{"formula": "gas-phase dissociative electron attachment e⁻ + Y(NH2)(OiPr)2 → Y(OiPr)2 + NH2⁻", "xc": "r²SCAN-D4//ωB97X-D3(BJ)", "remark": "not checked against measurements", "0 K thermochemical threshold energy [eV]": 3.28}
{"formula": "gas-phase dissociative ionization e⁻ + Fe(CO)4(PMe3) → Fe(CO)4⁺ + PMe3 + 2 e⁻", "xc": "PBE0-D3(BJ)//ωB97X-D3(BJ)", "remark": "not checked against measurements; the double hybrid and the other functionals disagree; a ground state's spin is unsure", "0 K thermochemical threshold energy [eV]": 9.38}
{"formula": "gas-phase dissociative ionization e⁻ + Te(OiPr)2 → Te(OiPr) + OiPr⁺ (rearranged) + 2 e⁻", "xc": "B2GP-PLYP-D3(BJ)//ωB97X-D3(BJ)", "remark": "not checked against measurements", "0 K thermochemical threshold energy [eV]": 8.08}
{"formula": "gas-phase dissociative ionization e⁻ + Al(NMe2)3 → Al(NMe2)2⁺ + NMe2 + 2 e⁻", "xc": "CCSD(T)//ωB97X-D3(BJ)", "remark": "not checked against measurements", "0 K thermochemical threshold energy [eV]": 10.29}
{"formula": "gas-phase dissociative electron attachment e⁻ + Cu(nacnac)(CNMe) → Cu(CNMe) + nacnac⁻", "case": "CNMe: methyl isocyanide, nacnac: N,N'-dimethyl-2,4-pentanediiminato", "xc": "PBE0-D3(BJ)//ωB97X-D3(BJ)", "remark": "not checked against measurements", "0 K thermochemical threshold energy [eV]": 2.55}
{"formula": "gas-phase dissociative ionization e⁻ + BCl2(NMe2) → BCl2 + NMe2⁺ (rearranged) + 2 e⁻", "xc": "PBE0-D3(BJ)//ωB97X-D3(BJ)", "remark": "not checked against measurements", "0 K thermochemical threshold energy [eV]": 11.07}
{"formula": "gas-phase ion-pair formation e⁻ + Mn(EtCp)(OH) → Mn(OH)⁺ + EtCp⁻ + e⁻", "xc": "PBE0-D3(BJ)//ωB97X-D3(BJ)", "remark": "not checked against measurements", "0 K thermochemical threshold energy [eV]": 8.97}
{"formula": "the gas-phase dissociative ionization e⁻ + W(CO)4(PMe3) → W(CO)4 + PMe3⁺ + 2 e⁻", "xc": "ωB97M-V//ωB97X-D3(BJ)", "remark": "not checked against measurements", "0 K thermochemical threshold energy [eV]": 9.95}
{"formula": "the gas-phase dissociative electron attachment e⁻ + MnCp(CO)2(NH3) → Mn(CO)2(NH3)⁻ + Cp", "xc": "ωB97M-V//ωB97X-D3(BJ)", "remark": "not checked against measurements; the double hybrid and the other functionals disagree; a ground state's spin is unsure; spin-contaminated", "0 K thermochemical threshold energy [eV]": 3.61}
{"formula": "gas-phase dissociative electron attachment e⁻ + La(OH)(OEt)2 → La(OH)(OEt) + OEt⁻", "xc": "r²SCAN-D4//ωB97X-D3(BJ)", "remark": "not checked against measurements", "0 K thermochemical threshold energy [eV]": 2.86}
{"formula": "gas-phase dissociative electron attachment e⁻ + Ti(SiMe3)(OMe)3 → Ti(SiMe3)(OMe)2⁻ + OCH3", "xc": "r²SCAN-D4//ωB97X-D3(BJ)", "remark": "not checked against measurements", "0 K thermochemical threshold energy [eV]": 3.84}
{"formula": "gas-phase dissociative electron attachment e⁻ + SbCl3(OMe2) → SbCl2(OMe2) + Cl⁻", "xc": "ωB97M-V//ωB97X-D3(BJ)", "remark": "not checked against measurements", "0 K thermochemical threshold energy [eV]": -0.18}
{"formula": "gas-phase dissociative electron attachment e⁻ + 1,2,4,5-C6H2F4 → C6H2F3⁻ (SMILES Fc1[c]cc(F)c(F)c1) + F", "case": "parent molecule: 1,2,4,5-tetrafluorobenzene", "xc": "CCSD(T)//ωB97X-D3(BJ)", "remark": "not checked against measurements", "0 K thermochemical threshold energy [eV]": 3.07}
{"formula": "Br⁻ + BBr2·py channel in gas-phase DEA to the pyridine adduct BBr3·py", "case": "py: pyridine", "xc": "CCSD(T)//ωB97X-D3(BJ)", "remark": "not checked against measurements", "0 K thermochemical threshold energy [eV]": -0.24}
{"formula": "gas-phase dissociative electron attachment e⁻ + Te(OH)(OtBu) → Te(OH) + OtBu⁻", "xc": "r²SCAN-D4//ωB97X-D3(BJ)", "remark": "not checked against measurements", "0 K thermochemical threshold energy [eV]": 0.60}
{"formula": "the gas-phase dissociative ionization e⁻ + PtCl2(cod) → PtCl(cod)⁺ + Cl + 2 e⁻", "case": "cod: 1,5-cyclooctadiene", "xc": "B2GP-PLYP-D3(BJ)//ωB97X-D3(BJ)", "remark": "not checked against measurements", "0 K thermochemical threshold energy [eV]": 10.32}